Computed values

Calculations on monoclinic Bi2FInO4 (No. 12) with r2SCAN yield a gap slope with pressure of -2.3 meV/GPa, a computed gap slope with log volume of 0.22 eV, a computed least direct gap slope with log volume of 0.16 eV and a hydrostatic bulk modulus of 93.1 GPa.
Calculations on ScCrZn4 (F-43m) with r2SCAN yield a mean Bader charge (Sc) of 1.50 e, a mean Bader charge (Cr) of 0.40 e and a mean Bader charge (Zn) of -0.47 e.
Calculations on LaMgCrSnO6 (Pc) with r²SCAN+U yield a magnetisation of 0.30 T.
With r2SCAN, we obtain for tetragonal yttrium indium aluminum carbide Y2InAlC (No. 123) an absorption of a small sphere in water (400 to 700 nm) of 16 μm²/μm³ and an absorption of a small sphere in water (700 to 1350 nm) of 3.9 μm²/μm³.